First-principles data

Compound, Symmetry, Functional, Formation energy [eV/atom]
LiHfPtGa, F-43m, LDA, -0.88
TaSn2PtTe8, P3m1, rev-vdW-DF2, -0.18
AgAlPbTe4, I-4, r²SCAN, -0.27
CoVAl, I4mm, BEEF-vdW, -0.32